Calculated properties

According to DFT (PBEsol), monoclinic Ga2SSeTe [Cm, #8] has a lowest zone-centre optic mode frequency (negative when imaginary) of 45.64 cm⁻¹.
At the hybrid DFT (HSE06) level, Sb_Mg in tetragonal HgMg2Se4Zn [I-42m, #121] (1/8 substitution) shows a computed widest DOS gap near the Fermi level EF of 0.933 eV and a computed energy gap between occupied and unoccupied states of 0.000 eV.
According to vdW-DF-cx, a (001)-oriented film of In4LaRu (approximately 15 Å thick, indexed in the unit cell of the ordered structure) has a WF of 3.46 eV.
According to DFT (PBEsol), RhCoAl2 [Fm-3m] has a ΔHf of -0.83 eV atom⁻¹.
According to DFT (r2SCAN), Nb_Ti in A15 PdTi3 (1/24 substitution) has a substitutional energy of 0.06 eV.
According to r2SCAN+D3(BJ), trigonal NbS7SeSn3 [P3m1, #156] has a near-Fermi-level density of states (DOS, window half-width ≈ 0.4 eV) of 0.186 states/eV per atom.
At the MACE-MPA-0 (machine-learned potential) level, Vac_C^0 (site 1 of 3) in monoclinic C5GeSi4Sn2 [P2, #3] (24-atom supercell, elemental reference states) shows an energy of formation of -1.23 eV.
At the DFT (PBEsol) level, a neutral V vacancy in CaCo3V4O12 [Im-3] (40-atom cell) shows a near-Fermi-level density of states (DOS, window half-width ≈ 0.4 eV) of 0.698 states/eV per atom, a spin polarization P close to the Fermi level of -36.21 %, a M_tot per cell of 13.75 μB and a max. atomic spin moment ms of 1.406 μB.